Cu(P(CH3)3)(acac) adsorbed on Al-terminated θ-CuAl2(001) precovered with 10.9 Al per nm², 1.83 nm² cell, acac: acetylacetonate / rev-vdW-DF2 (remark: the surface itself rearranges; an adsorbed state may be short-lived; it may split as it lands) / shortest adsorbate-to-substrate Cu–Al bond distance 2.46 Å / shortest adsorbate-to-substrate O–Al bond distance 1.80 Å / shortest adsorbate-to-substrate C–Al bond distance 2.08 Å / maximum C-C bond length within the adsorbate 1.53 Å / intra-adsorbate Cu–O bond length 2.19 Å / max. C-O bond length (adsorbate) 1.47 Å